Calculated properties

MgSiO3 (amorphous), reaction Si-O + HF → Si-F + H-O of one molecule with one Si-O bond, at one 1.65 Å bond between the attacked Si (bonded to 4 O) and the leaving O (bonded to 1 Si and 2 Mg, at 93° and 113° to the bond), selected for its low transition state by r2SCAN+rVV10 (remark: a learned potential made the glass; other bonds change too; the molecule splits at another bond first) -> ZPVE contribution to the reaction energy ΔEr (w.r.t. the gas-phase reactant and guest-free glass) 0.12 eV
gas-phase dissociation SiH2(nBu) → SiH2 + nBu by PBE0-D3(BJ)//ωB97X-D3(BJ) (remark: not checked against measurements) -> bond dissociation energy at 0 K 2.76 eV
F⁻ + ZnCl⁺ ion-pair channel of gas-phase ZnFCl under electron impact by r2SCAN-D4//ωB97X-D3(BJ) (remark: not checked against measurements) -> thermochemical threshold Eth(0 K) 10.96 eV
gaseous SnMe2F2⁺, doublet, cation of: difluorodimethyltin by ωB97X-D3(BJ) -> Hirshfeld charge on Sn 0.92 e, least positive partial charge on a single methyl ligand from Hirshfeld population analysis 0.18 e, q_max (Hirshfeld, single CH3 ligand) 0.34 e, partial charge per F atom (Hirshfeld) -0.22 e, Hirshfeld spin population ρ_spin(Sn) 0.16, lowest net spin Nα − Nβ on one Me ligand (Hirshfeld partitioning) 0.10
a free-standing (-101) film of 8 cation layers cut from monoclinic (P21/c) ZrO2, with 3 × (O added as a peroxide) on each face per 35 Å² cell by r2SCAN+rVV10 (remark: not checked against measurements) -> mean bond distance from surface O to its 3 nearest-neighbor cations 2.10 Å, average Bader charge of 3-fold coordinated surface O -1.28 e, mean bond length of peroxide O bound to 1 cation (at the surface) 1.99 Å, mean Bader charge of peroxide O bound to 1 cation (at the surface) -0.54 e, mean bond length of peroxide O bound to 2 cations (at the surface) 2.22 Å, mean Bader charge of peroxide O bound to 2 cations (at the surface) -0.64 e
amorphous In-Ga-Zn oxide (In:Ga:Zn = 1:3:6), Zn atom (bonded to 4 O at 1.93 to 2.01 Å), defect-free, quenched sample 2 by HSE06 on r2SCAN geometries (remark: such values missed their lab check; a learned potential made the glass) -> C_Q(⁶⁷Zn) 29.9 MHz
(100) surface of β-ZrF4, reaction Zr* + 4 F* + 2 C2H6(g) → Zr vacancy + ZrF2(C2H5)2(g) + 2 HF(g) at a top Zr atom (originally bonded to 6 F), periodic surface cell, 1.54 nm² in area by rev-vdW-DF2//r2SCAN+rVV10 (remark: r2SCAN+rVV10 missed its lab check on which materials etch) -> energy of the overall reaction per atom removed 7.46 eV
amorphous indium zinc oxide with an atomic In:Zn ratio of 2:1, O atom (bonded to 3 In and 1 Zn; to 4 In without the defect; 3.63 Å from the defect) at interstitial H (charge -1; as a hydroxyl; nearest metals Zn at 2.2 Å, In at 2.6 Å, Zn at 2.9 Å, In at 3.1 Å and In at 3.1 Å) by r2SCAN (remark: not checked against measurements; a learned potential made the glass; the structure isn't a minimum in HSE06; it may ionize in a larger cell; metals trap two of the electrons, and in HSE06 such forms are almost never as stable as charge +1; includes a lasting rearrangement of the glass; without the cell's charged background, about 0.2 eV higher per unit of positive charge; with the core hole its sign may differ) -> O 1s binding energy shift in the initial-state approximation, relative to the O mean in the pristine film 0.05 eV, defect-induced initial-state shift in the O 1s binding energy of the same atom -0.14 eV
hcp Mg (P6_3/mmc), (11-20) surface orientation, in-plane transport direction orthogonal to [0001], no grain boundaries, purely diffuse surface scattering by r2SCAN + a Boltzmann size-effect model (remark: not checked against measurements) -> line resistivity at 295 K (5 nm CD, aspect ratio 1) 25.4 uOhm cm, line resistivity at 295 K (10 nm CD, aspect ratio 1) 14.9 uOhm cm, line resistivity at 295 K (20 nm CD, aspect ratio 1) 9.48 uOhm cm
L12 TaRh3 (Pm-3m) by r2SCAN + SOC + Boltzmann transport (remark: the same calculation in r2SCAN missed its lab check) -> ρph(295 K) 8.58 uOhm cm, ρph(373 K) 11.1 uOhm cm, ρph(673 K) 20.8 uOhm cm
Al-substituted 4H-SiC (P63mc, 2.08% of C atoms replaced, dopant density 1.0×10²¹ cm⁻³), periodic supercell, dopant charge state q = 0, h site next to 4 Si, undoped r2SCAN cell parameters, site point group 3m, SOC not included by r2SCAN (remark: not checked against measurements; another form is close in energy, and other methods may prefer it) -> dopant-induced shift of the lowest split conduction-band-edge level in the minority spin channel -0.106 eV, spectral weight (SW) of the lowest-energy minority-spin level arising from CBM splitting 28 %, ΔE on doping, 2nd-lowest split CBM level (minority spin) 0.044 eV, spectral weight of the second-lowest CBM-derived level (minority spin) 65 %
β-Ga2O3, Si-H pair (Si(Ga)–H(i)), net charge 0, at the Ga lattice position having 4 O atoms 1.84 to 1.87 Å away by r2SCAN (remark: such values missed their lab check, which had only other elements) -> initial-state shift in Ga 2p core-electron binding energy (ΔCEBE) from its perfect-crystal value, for a single atom 2.1 Å from the defect center -0.16 eV, mean initial-state Ga 2p binding energy shift of 2 atoms at 2.9 Å from the defect centre, relative to the pristine crystal 0.10 eV, initial-state shift in Ga 2p core-electron binding energy (ΔCEBE) from its perfect-crystal value, for a single atom 3.2 Å from the defect center 0.13 eV, initial-state shift in Ga 2p core-electron binding energy (ΔCEBE) from its perfect-crystal value, for a single atom 3.6 Å from the defect center 0.03 eV, initial-state shift in Ga 2p core-electron binding energy (ΔCEBE) from its perfect-crystal value, for a single atom 3.7 Å from the defect center 0.00 eV, initial-state shift in Ga 2p core-electron binding energy (ΔCEBE) from its perfect-crystal value, for a single atom 3.8 Å from the defect center 0.16 eV
one Cl atom replacing one O atom in amorphous In-Ga-Zn oxide (In:Ga:Zn atomic ratio 1:3:2), O site originally coordinated by two Ga at 1.82 and 1.88 Å and one Zn at 1.94 Å by HSE06 (remark: a learned potential made the glass; not checked against measurements; one site in one model) -> energy of the oxygen vacancy filling reaction with half a molecule of Cl2 (defect charge 0 unfilled and +1 filled, Fermi level at the conduction band minimum, negative if favoured) -1.22 eV, energy of the oxygen vacancy filling reaction with half a molecule of Cl2 (defect charge +2 unfilled and +1 filled, Fermi level at the conduction band minimum, negative if favoured) -2.55 eV
the gas-phase dissociative ionization e⁻ + ZrOI2 → ZrOI⁺ + I + 2 e⁻ by CCSD(T)//ωB97X-D3(BJ) (remark: not checked against measurements; includes a large, rough spin-orbit shift) -> thermochemical threshold Eth(0 K) 10.66 eV
bare TiN(100), reaction CF3COOH → O2CCF3* + H* (with the H going to the surface's N), 1.16 nm² cell, gas at 10 Pa by transition-state theory on r2SCAN+rVV10 (remark: this method missed its lab check on sticking probabilities; no saddle was found) -> log₁₀ of the forward reaction rate per surface site (s⁻¹) at 250 °C, back reaction ignored 4.3
the aqueous half-reaction [Mo(OH)4(H2O)2] + H⁺ + e⁻ ⇌ [Mo(OH)3(H2O)3] by ωB97M-V/SMD//B3LYP-D4 with 12 explicit outer waters (remark: the method's mean absolute error on like measurements is 0.19 V) -> standard potential E° vs. SHE -0.07 V